Simulation summary

| Crystal | Space group | Case | Method | Result |
|---|---|---|---|---|
| O5Pd2Y2 | #84 | T = 300 K | DFT-r2SCAN | phononic part of the thermal conductivity 7.3 W/(m·K); lattice thermal conductivity κ_pure of isotopically pure material 7.4 W/(m·K); lattice thermal conductivity at a grain size of 100 nm 4.7 W/(m·K); lattice thermal diffusivity 2.8 mm²/s; CV per unit volume 2.64 MJ/(m³ K); Cv-weighted anharmonic phonon linewidth as % of frequency 1.7 |
| InSeTeY | #160 | - | r²SCAN+rVV10 | heat capacity per unit mass at constant volume and 298 K 0.237 J g⁻¹ K⁻¹ |